The W_{Nb} defect (site 2 of 2) in Nb2PtS8Ti [No. 156] (site fraction 1/8) was studied in r²SCAN (remark: doubtful: it includes the strain energy of another functional's geometry), where its substitutional energy equals 1.91 eV.
The Mg_{Ti} defect (site 2 of 4) in Al6CuTi7 [No. 10] (site fraction 1/14) was studied in LDA (remark: doubtful: it includes the strain energy of another functional's geometry), where its substitutional energy equals 1.09 eV.
Within GGA-PBEsol, the C_{O} defect (site 2 of 2) in BaNaO6Ta2 [No. 12] (site fraction 1/18) is found to have a substitutional energy of 6.14 eV.
The Cr_{W} defect in HfSiW [No. 62] (site fraction 1/8) was studied in GAM (remark: doubtful: it includes the strain energy of another functional's geometry), where its substitutional energy equals 0.22 eV.
Within GGA-PBEsol, the Ge_{Ga} defect (site 4 of 7) in As4Ga7P3 [No. 44] (site fraction 1/14) is found to have a substitutional energy of 1.43 eV.
The Bi_{S} defect in Ag3AsS4 [No. 121] (site fraction 1/32) was studied in PBEsol+D3(BJ) (remark: doubtful: it includes the strain energy of another functional's geometry), where its substitutional energy equals 1.48 eV.
Within MACE-MPA-0 (machine-learned potential), the Si_{In} defect (site 8 of 8) in GaIn4Mg2 [No. 1] (site fraction 1/16) is found to have a substitutional energy of 0.73 eV.
The Sb_{Si} defect (site 2 of 2) in GePt4Si3Ti4 [No. 121] (site fraction 1/6) was studied in MACE-MPA-0 (machine-learned potential), where its substitutional energy equals 0.78 eV.
The Sn_{Sb} defect (site 2 of 3) in Al4As3B2Sb3 [No. 8] (site fraction 1/9) was studied in PET-MAD-S 1.6 (machine-learned potential), where its substitutional energy equals 1.00 eV.
Within LDA, the Sn_{Sb} defect in As3In4Sb [No. 1] (site fraction 1/4) (remark: doubtful: it includes the strain energy of another functional's geometry) is found to have a substitutional energy of 0.74 eV.
Within PBEsol+D3(BJ), the Se_{O} defect (next to 2 Ca and 2 Sn) in orthorhombic CaO3Sn (site fraction 1/24) (remark: doubtful: it includes the strain energy of another functional's geometry) is found to have a substitutional energy of 4.92 eV.
C substituting for N in Mo3Ni2N [P4132] (1 in 4) was studied in r2SCAN+rVV10, where its substitutional energy equals 1.28 eV.
The Na_{Ca} defect in CaNbO3 [No. 161] (site fraction 1/6) was studied in GGA-PBEsol, where its substitutional energy equals 1.02 eV.
Within LDA, the Pd_{Al} defect in AlTi3 [No. 194] (site fraction 1/6) is found to have a substitutional energy of 0.44 eV.
Within GGA-PBEsol, vanadium replacing Ta (site 1 of 2) in MnS4Se2Ta2 [No. 156] (site fraction 1/8) (remark: not the ground state; doubtful: it includes the strain energy of another functional's geometry) is found to have a substitutional energy of 0.67 eV.
The Sb_{Se} defect (site 6 of 8) in a sheet of HfPt4S2Se8 (site fraction 1/16) was studied in PET-MAD-S 1.6 (machine-learned potential) (remark: doubtful: the cells may differ in a second way, such as a distortion that only some of them made, so their differences needn't come from the stated change), where its substitutional energy equals 0.41 eV.
C substituting for N (next to 4 Al) in Ga2Al3N4P [I-4m2] (1 in 20) was studied in HSE06, where its substitutional energy equals 3.16 eV.
Within BLYP, the C_{B} defect (site 3 of 4) in B4Co2FeNi [No. 6] (site fraction 1/16) (remark: doubtful: it includes the strain energy of another functional's geometry) is found to have a substitutional energy of 1.99 eV.
Within r2SCAN+SOC, the Ba_{Sr} defect (8-fold site) in P4PdSr3 [No. 71] (site fraction 1/12) is found to have a substitutional energy of 0.04 eV.
The Ni_{Al} defect in Cr3Si-type AlNb3 (site fraction 1/8) was studied in HSE06 (remark: doubtful: it includes the strain energy of another functional's geometry), where its substitutional energy equals 0.81 eV.
Within GGA-PBEsol, Al substituting for Si (site 1 of 4) in SnSi4C5 [Cm] (1 in 12) is found to have a substitutional energy of 1.41 eV.
Within PET-OMat-S (machine-learned potential), W substituting for Pt in PtCu3 [Pm-3m] (1 in 8) is found to have a substitutional energy of 2.65 eV.
The S_{Se} defect in a sheet of SeSn2Te2 (site fraction 1/7) was studied in HSE06, where its substitutional energy equals 0.16 eV.
Within LDA, the Ge_{N} defect in anti-ReO3 Cu3N (site fraction 1/8) (remark: doubtful: it includes the strain energy of another functional's geometry) is found to have a substitutional energy of 1.72 eV.